| compound | symmetry | system | functional | remark | binding energy Eb between the vacancy and the He interstitial (zero-point vibrations omitted, positive if binding is favourable) [eV] | vacancy trap binding energy for the helium interstitial (attraction positive, r2SCAN ZPVE included) [eV] |
|---|---|---|---|---|---|---|
| NW | Pm-3m | V_W–He complex, He coordinated by 4 N | RPBE on rescaled r²SCAN geometries | not checked against measurements | 0.31 | 0.33 |